strontium and tantalum co-doped tetragonal-phase Hf0.5Zr0.5O2 (P42/nmc), at 3.12% and 6.25% of cation sites, respectively, stress-free, one quasi-random Zr15Hf14Ta2SrO64 cell
functional: r2SCAN+rVV10
remark: the tetragonal cell is distorted, and is tetragonal only on average
effective coordination number of Ta: 5.5
mean bond length of Ta: 1.974 Å
effective coordination number of Hf: 6.7
mean bond length of Hf: 2.135 Å
effective coordination number of Zr: 6.9
mean bond length of Zr: 2.158 Å